Within scalar-relativistic MP2, a two-atom system of uncharged Os and Hg in free space (state: lowest found, energy reference: free atoms) (remark: not checked against measurements; lacks spin-orbit coupling, which matters here) is found to have an interatomic potential energy U(r) at r = 2.2 Å of 1.585 eV.
Within scalar-relativistic LDA, an isolated pair of neutral Lu atoms (lowest electronic state found, relative to the separate atoms) (remark: not checked against measurements) is found to have an interatomic potential energy U(r) at r = 0.9 Å of 420.9 eV, an interatomic potential energy U(r) at r = 1 Å of 248.7 eV, an interatomic potential energy U(r) at r = 1.1 Å of 150.7 eV, an interatomic potential energy U(r) at r = 1.2 Å of 93.87 eV, an interatomic potential energy U(r) at r = 1.3 Å of 58.94 eV and an interatomic potential energy U(r) at r = 1.4 Å of 37.26 eV.